{"formula": "galena (PbS)", "sg": "Fm-3m", "case": "(001) surface, 14.8 Å film", "xc": "HSE06", "computed minimum direct band gap [eV]": 1.239, "measured": "bulk PbS (rocksalt, Fm-3m): smallest direct gap = 0.41 eV (300 K)"}
{"formula": "TiNbCo4", "sg": "No. 216", "case": "Mo replacing Nb, 1/4 substitution", "xc": "PBEsol", "energy of substitution [eV]": 0.70}
{"formula": "CoNiB2", "sg": "Amm2", "case": "(010) surface, 4.3 Å film", "xc": "PBE", "computed band gap E_g [eV]": 0.00}
{"formula": "ordered TiS1.5Se0.5", "sg": "No. 156", "case": "neutral S-on-Se antisite, supercell of 24 atoms", "xc": "GFN1-xTB (tight binding)", "remark": "doubtful: it relaxed to a cell whose proportions differ from the given one's by over 8%", "DOS near E_F (about ±0.4 eV) [states/eV per atom]": 0.774}
{"formula": "Fe2PtNi", "sg": "No. 47", "case": "(110) surface plane, film 6.4 angstroms in thickness", "xc": "PBEsol", "mean nearest-neighbour distance [Å]": 2.480, "distance between the top and bottom atomic planes of the slab [Å]": 4.287, "smallest interatomic separation [Å]": 2.439}
{"formula": "Pd3P2S8", "sg": "No. 164", "case": "two-dimensional structure, 3 layers thick", "xc": "PBE+D3(BJ)", "ionization potential [eV]": 6.21}
{"formula": "Mg2ZnO3", "sg": "No. 71", "case": "(001) surface plane, film 9.1 angstroms in thickness", "xc": "r2SCAN", "computed band gap E_g [eV]": 1.90}
{"formula": "Sr2HfRuO6", "sg": "I4/m", "xc": "LAK", "DOS near E_F (about ±0.4 eV) [states/eV per atom]": 0.246, "spin polarisation in the vicinity of the Fermi level [%]": -99.86, "maximum site-projected spin moment [μB]": 1.504}